Computed values

Formula  Symmetry  Functional  Remark  Alloy formation enthalpy from the Fm-3m parent compounds ThAs and ScAs [meV/atom]
ThSc3As4  Pm-3m  LDA (VWN)  doubtful: it includes the strain energy of another functional's geometry  104.9